Simulation summary

| Formula | Symmetry | System | Theory | Remark | Defect formation energy of dissolved Os, Mo-rich chemical potentials, bulk Os reference [eV] | Defect formation energy of dissolved Os, Al-rich chemical potentials, bulk Os reference [eV] |
|---|---|---|---|---|---|---|
| Mo3Al | Pm-3n, #223 | point defect Os_Mo, chemical potentials bounded by the elemental phases or spontaneous vacancy formation, competing compounds not considered | PBEsol on r²SCAN geometries | not checked against measurements | 0.30 | -0.02 |